DFT results

[vdW-DF2] intermetallic VIr₂ (space group I4₁/amd, tetragonal): average DOS within approximately ±0.4 eV of the Fermi level = 0.878 states/eV per atom, highest spin magnetic moment among all atomic sites = 0.001 μ_B
[r2SCAN+SOC] tin telluride Sn₃Te (space group P4/mmm, tetragonal): average DOS within approximately ±0.4 eV of the Fermi level = 0.418 states/eV per atom